Simulation summary

Sb-doped Zn₂SnO₄ (P₄₁₂₂) with 6.25% of the Sn sites substituted (7.7×10²⁰ cm⁻³) (neutral dopants in a periodic supercell, undoped r2SCAN lattice parameters) was studied in r2SCAN (remark: not checked against measurements), where its mean normal strain (ε_xx + ε_yy + ε_zz)/3 on freeing the cell equals 0.117 %, its lattice strain Δc/c₀ at zero stress equals 0.090 %, its lattice strain perpendicular to the c axis upon cell relaxation equals 0.130 %, its dopant lattice expansion coefficient β = (Δa/a)/N equals 1.51 Å^3 and its computed band gap change due to dopant-induced lattice strain alone equals -0.014 eV.
Within r2SCAN+rVV10, 2H-MoTe2 (P63/mmc) with P on 1.56% of the Te sites (4.1×10²⁰ cm⁻³) (bulk layered crystal, periodic array of neutral dopants, at the undoped r2SCAN+rVV10 lattice) (remark: not checked against measurements) is found to have a mean normal strain (ε_xx + ε_yy + ε_zz)/3 on freeing the cell of -0.145 %, a lattice strain Δc/c₀ at zero stress of -0.314 %, a lattice strain perpendicular to the c axis upon cell relaxation of -0.060 %, a dopant lattice expansion coefficient β = (Δa/a)/N of -3.57 Å^3 and a computed band gap change due to dopant-induced lattice strain alone of -0.015 eV.
Within r2SCAN, GaP (F-43m) with O on 1.56% of the P sites (3.9×10²⁰ cm⁻³) (periodic array of neutral dopants, at the undoped r2SCAN lattice) (remark: not checked against measurements) is found to have a mean normal strain (ε_xx + ε_yy + ε_zz)/3 on freeing the cell of -0.198 %, a dopant lattice expansion coefficient β = (Δa/a)/N of -5.13 Å^3 and a computed band gap change due to dopant-induced lattice strain alone of -0.010 eV.
P-4m2 GaAlAs₂ with 6.8×10²⁰ Cd atoms/cm³ occupying 6.25% of the Ga positions (ordered alloy phase, periodic dopants in the neutral charge state, lattice vectors of the r2SCAN-relaxed undoped host) was studied in r2SCAN (remark: not checked against measurements), where its mean normal strain (ε_xx + ε_yy + ε_zz)/3 on freeing the cell equals 0.209 %, its lattice strain Δc/c₀ at zero stress equals 0.249 %, its lattice strain perpendicular to the c axis upon cell relaxation equals 0.189 %, its dopant lattice expansion coefficient β = (Δa/a)/N equals 3.06 Å^3 and its computed band gap change due to dopant-induced lattice strain alone equals -0.021 eV.
α-phase Ga₂O₃ (space group R-3c) with 4.17% of the O atoms replaced by H (2.6×10²¹ cm⁻³) (neutral dopants in a periodic supercell, undoped r2SCAN lattice parameters) was studied in r2SCAN (remark: not checked against measurements), where its mean normal strain (ε_xx + ε_yy + ε_zz)/3 on freeing the cell equals 0.443 %, its lattice strain Δc/c₀ at zero stress equals 0.455 %, its lattice strain perpendicular to the c axis upon cell relaxation equals 0.436 %, its dopant lattice expansion coefficient β = (Δa/a)/N equals 1.71 Å^3 and its computed band gap change due to dopant-induced lattice strain alone equals -0.148 eV.
Within r2SCAN, the P63mc phase of ZnO incorporating 2.6×10²¹ Pb atoms per cm³ in place of 6.25% of its Zn atoms (neutral dopants in a periodic supercell, undoped r2SCAN lattice parameters) (remark: not checked against measurements) is found to have a mean normal strain (ε_xx + ε_yy + ε_zz)/3 on freeing the cell of 1.142 %, a lattice strain Δc/c₀ at zero stress of 1.775 %, a lattice strain perpendicular to the c axis upon cell relaxation of 0.825 %, a dopant lattice expansion coefficient β = (Δa/a)/N of 4.32 Å^3 and a computed band gap change due to dopant-induced lattice strain alone of -0.063 eV.